Calculated properties

solid In(dmap)2Cl, molecular crystal, P-1 symmetry, primitive-cell Z = 2, hypothetical structure with the Ga analogue as template
functional: rev-vdW-DF2
closest approach of indium and carbon atoms in different molecules: 4.31 angstrom